formula, space group, case, experiment, theory, remark, result
a-InGaZnO (In:Ga:Zn = 4:1:1), -, "In atom (bonded to 6 O; 2.87 Å from the defect) at interstitial H (charge +1; as a hydroxyl; nearest metals In at 2.7 Å, Ga at 2.7 Å, In at 2.7 Å, In at 2.8 Å and In at 2.9 Å)", -, DFT-r2SCAN, "not checked against measurements; a learned potential made the glass; without the cell's charged background, about 0.2 eV higher per unit of positive charge; with the core hole its sign may differ", "initial-state contribution to the In 1s binding energy shift from the average over In atoms in the defect-free film 0.00 eV; initial-state contribution to the In 1s binding energy shift, referenced to the same atom with no defect present 0.14 eV"
"SiO2(101) (α-cristobalite, 4.9 single Si-OH/nm²)", -, "ordered monolayer of the silanetriol C11H27NO3Si (O-H* + R-Si(OH)3 → O-Si(OH)2R* + H2O, R = 11-aminoundecyl), 2.45 molecules per nm², 1 per cell", -, BEEF-vdW on rev-vdW-DF2 geometries, this kind of calculation missed its lab check; such changes were mostly too negative; the silanes aren't cross-linked, coating-induced vacuum level shift without band bending 0.60 eV
dissociative ionization of gaseous YCl3(NH3) into YCl2(NH3) + Cl⁺ + 2 e⁻ by electron impact, -, -, -, CCSD(T)//ωB97X-D3(BJ), not checked against measurements, thermochemical threshold at 0 K 18.59 eV
monoclinic hafnium zirconate, Pc, "Ge_{Hf}, polar orthorhombic phase, Hf and Zr in alternate (001) planes, charge -1, spin 1/2, about C1 symmetry, nucleus: Zr with 7 O at 2.06 to 2.29 Å, 3.45 Å from the atom with the most spin", -, DD-PBE0 on HSE06 geometries, this charge is never the stable one, ∫(ρ↑ − ρ↓) dV over the atom's Voronoi cell 0.004 electrons
amorphous InGaZnO4 of low density (4.75 g/cm³), -, "In atom (bonded to 5 O; 3.18 Å from the defect) at an O vacancy holding one H (charge +1; as H on metal; the missing O was bonded to 2 In, 1 Ga and 1 Zn; nearest metals Zn at 2.1 Å, Ga at 2.2 Å, In at 2.6 Å, In at 2.7 Å and Ga at 3.3 Å)", -, DFT-r2SCAN, "not checked against measurements; a learned potential made the glass; without the cell's charged background, about 0.2 eV higher per unit of positive charge; with the core hole its sign may differ", "initial-state contribution to the In 1s binding energy shift from the average over In atoms in the defect-free film -0.24 eV; initial-state contribution to the In 1s binding energy shift, referenced to the same atom with no defect present 0.20 eV"
surface-bound MoO2Cl2 on silicon-terminated Mo3Si(110), -, -, -, RPBE//rev-vdW-DF2, the same calculation in rev-vdW-DF2 missed its lab check, "adsorption energy E_ads (negative = bound) -0.97 eV; formation energy ΔEf with respect to solid molybdenum and gaseous HCl, H2O and H2 -1.71 eV"
2H-tungsten(IV) selenide, -, B_{i}, -, r2SCAN+rVV10, -, Bader charge of the B atom in charge state +1 -0.15 e; Bader charge of the B atom in charge state 0 -0.11 e; Bader charge of the B atom in charge state -1 -0.06 e
(2×1)-reconstructed Si(100) carrying one H on every dimer atom, -, "etch step Cl(g) → Cl (on its neighbour Si), with none of the surface's bonds parted (the first reaction of Cl• near the Si-Si back bond of (*Si)2SiCl2; once the site has reacted with 1 HCl), 1.18 nm² cell", -, RPBE//r2SCAN+rVV10, r2SCAN+rVV10 missed its lab check on barriers; a barrierless path may exist; a structure isn't fully relaxed; another bond may react more easily; its electronic state is in doubt; semilocal DFT tends to lower or remove radicals' barriers; the etchant has already bound at the start; the saddle may be that of another motion, "forward activation energy, relative to the initial state (IS) 0.03 eV"
tetragonal Sn6Ru4Y, I-42m, -, "a = 6.84, c = 9.786 Å", DFT-r2SCAN, -, cell length a 6.867 Å; lattice parameter c 9.802 Å
a-TiO2 (4.1 OH/nm²), -, "MoCl5 adsorbed on a full inhibitor layer of acetylacetone (enol) (bound by Hacac + OH* → C5H7O2* + H2O; 2.0 per nm²), 1.46 nm² cell", -, transition-state theory on HSE06-D3(BJ)//r2SCAN+rVV10, not checked against measurements; one patch of a glass that a learned potential made; with estimated vibrations, Arrhenius activation energy of molecular desorption at 400 °C 0.99 eV; log10 of the first-order rate constant for molecular desorption in s⁻¹ at 250 °C 7.0; log10 of the first-order rate constant for molecular desorption in s⁻¹ at 400 °C 9.1; log10 of the first-order rate constant for molecular desorption in s⁻¹ at 550 °C 10.5
ZrSi2(021) slab containing one Si_Zr antisite defect 1.1 Å from its Si-terminated surface, -, axes c < a < b, -, BEEF-vdW on rescaled rev-vdW-DF2 geometries, "the same calculation in rev-vdW-DF2 missed its lab check on pure metals; reference state: metastable, as a structure with a displaced host atom lies lower", "E_seg (vs. equivalent site 4.6 Å deep, negative when this site is preferred) -1.31 eV"
β-Si3N4(0001) with 6.0 NH2 and 6.0 NH per nm², -, "reaction N-H* + SiMe3(NHSiMe3) → N-SiMe3* + SiMe3(NH2) (first ligand exchange), 1.50 nm² cell", -, RPBE//r2SCAN+rVV10, not checked against measurements, "energy of adsorption before reaction, with negative values for bound states 0.41 eV; E_rxn (separated products vs. separated reactants) 0.28 eV; reaction energy excluding product desorption (separated reactants to adsorbed products) 0.55 eV; desorption energy E_des (gaseous product) -0.27 eV"
a-InGaZnO (In:Ga:Zn = 1:3:6), -, "O atom (bonded to 1 Ga and 3 Zn; 3.61 Å from the defect) at an O vacancy holding one H (charge -1; as H on metal; the missing O was bonded to 1 Ga and 2 Zn; nearest metals Ga at 1.5 Å, Zn at 1.7 Å, Zn at 1.8 Å, Zn at 2.7 Å and Ga at 3.3 Å)", -, DFT-r2SCAN, "not checked against measurements; a learned potential made the glass; metals trap two of the electrons, and in HSE06 such forms are almost never as stable as charge +1; without the cell's charged background, about 0.2 eV higher per unit of positive charge; with the core hole its sign may differ", "initial-state contribution to the O 1s binding energy shift from the average over O atoms in the defect-free film -0.23 eV; initial-state contribution to the O 1s binding energy shift, referenced to the same atom with no defect present -0.06 eV"
cubic zinc telluride, F-43m, C_{Zn}, -, DFT-HSE06, -, highest thermodynamically stable charge state 2 e; lowest stable net charge -3 e
Ta2N, P-31m, "Ag migration by the vacancy mechanism, on Ta's site, paired with a vacancy of Ta", -, optB86b-vdW on r2SCAN geometries, the same calculation in r2SCAN missed its lab check, diffusion activation energy at constant vacancy concentration 3.52 eV
orthorhombic TiAl2, Cmmm, "stoichiometric crystal, with the a axis shorter than b", -, RPBE + transition-state theory with r2SCAN vibrations, the same calculation in r2SCAN missed its lab check on diffusion in compounds; a lower path may exist, diffusion activation energy Q in the b direction at 300 °C for net transport of entire formula units (not tracer diffusion) 3.46 eV; log10 of the mass-transport (not tracer) diffusion coefficient of whole formula units in cm²/s at 100 °C along the b axis -46.7; log10 of the mass-transport (not tracer) diffusion coefficient of whole formula units in cm²/s at 300 °C along the b axis -30.4; log10 of the mass-transport (not tracer) diffusion coefficient of whole formula units in cm²/s at 400 °C along the b axis -25.9
Si–Ge oxidation by HO2⁻(aq) in SiGe modeled as the SiH(GeH3)2-GeH3 cluster, -, "3 further explicit waters, etchant at 1 mol/L, multistep oxidation", -, r2SCAN-D4/SMD//B3LYP-D4, this method missed its lab check; ωB97M-V's barriers for Ge and SiGe are far above those from measured etch rates, Gibbs energy of activation at 25 °C taken as the largest increase from the reactants or any preceding minimum 35.0 kJ/mol; log10(k_Eyring/s⁻¹) per bond at 25 °C with 1 mol/L etchant 6.7
"single Ru adatom at a B step (with a triangular microfacet) of Ru(0001), with Ge in every third edge site", -, -, -, RPBE, "the same calculation in r2SCAN+rVV10 missed its lab check on metal adatoms; the adatom is metastable, as it's lower once it enters or rearranges the surface; functionals disagree on its spin; the added element's arrangement is assumed", "atomic adsorption energy at the ascending step edge, relative to the free atom (negative if bound) -5.104 eV"
a-InGaZnO (In:Ga:Zn = 2:1:2), -, "Ga atom (bonded to 5 O; 3.49 Å from the defect) at interstitial H (charge -1; as H on metal; nearest metals Ga at 1.6 Å, Ga at 2.1 Å, Zn at 2.9 Å, Ga at 3.2 Å and Ga at 3.2 Å)", -, DFT-r2SCAN, such values missed their lab check; a learned potential made the glass; usually not the lowest form at this charge, ⁷¹Ga C_Q 18.4 MHz; electric-field-gradient (EFG) asymmetry η 0.11
F_O in amorphous In-Ga-Zn-O (In:Ga:Zn = 2:2:1), -, "at an O site originally bonded to In at 2.04 Å, In at 2.06 Å, In at 2.07 Å", -, DD-PBE0, a learned potential made the glass; not checked against measurements; one site in one model, charge-state transition level (+/−) under the CBM -0.28 eV
clean Pt(111) surface, -, "reaction Hf(NMe2)4 → C8H23HfN4* + H* (by C-H scission; Hf(NMe2)4 = tetrakis(dimethylamido)hafnium) at a full inhibitor layer of butanethiol (bound by BuSH → C4H9S* + ½ H2; 5.4 per nm²), 1.67 nm² cell", -, rev-vdW-DF2//r2SCAN+rVV10, "not checked against measurements; a product has no bond to the surface, and might desorb; a surface atom is drawn up, over an unknown barrier", E(adsorbed products) − E(separated reactants) 1.46 eV
"GaN with dual cation substitution by Mg (25%) and Ta (12.5%) in the layered-hexagonal (h-BN-type) phase, layers held planar", -, "stress-free, one quasi-random Ga30Mg12Ta6N48 cell", -, DFT-PBEsol, not checked against measurements, cell length a 3.430 Å; lattice constant c 4.500 Å
a-Ta2O5 (4.7 OH/nm²), -, "MoO2Cl2 adsorbed on a full inhibitor layer of trimethoxy(propyl)silane (bound by Si(nPr)(OMe)3 + H* → SiC5H13O2* + CH4O; 1.6 per nm²), 1.27 nm² cell", -, transition-state theory on r2SCAN+rVV10, not checked against measurements; one patch of a glass that a learned potential made; the slab has a lower form; with estimated vibrations, Arrhenius activation energy of molecular desorption at 400 °C 0.94 eV; log10(A_des / s⁻¹) for molecular desorption at 400 °C 17.8; log10 of the first-order rate constant for molecular desorption in s⁻¹ at 250 °C 8.8; log10 of the first-order rate constant for molecular desorption in s⁻¹ at 400 °C 10.8; log10 of the first-order rate constant for molecular desorption in s⁻¹ at 550 °C 12.1
scission of surface-bound CH3CCH into surface-bound CH3C and CH on the Al/Ni termination of NiAl(110), -, -, -, rev-vdW-DF2, -, "breaking C–C bond length in the transition state 2.24 Å; rigid-slab imaginary frequency at the first-order saddle point, given as a positive number 105 cm⁻¹; q_Bader(ads) at the TS -2.25 e; E_ZPE(TS) − E_ZPE(IS) -0.08 eV"